formula	theory	remark	result
Bi_1 on Cu(111)	RPBE	the same calculation in r2SCAN+rVV10 missed its lab check on barriers	hopping diffusion barrier in the easiest direction 0.035 eV
isolated Ru adatom on 1 ML pseudomorphic Pt/Ru(0001)	r2SCAN+rVV10	not checked against measurements; the added element's arrangement is assumed	hopping diffusion barrier in the easiest direction 0.121 eV
single Mo adatom on Mo(110) with 25% of the surface-layer atoms replaced by Ga	RPBE	not checked against measurements; the added element's arrangement is assumed	hopping diffusion barrier in the easiest direction 1.252 eV; barrier for exchange with a surface atom 1.060 eV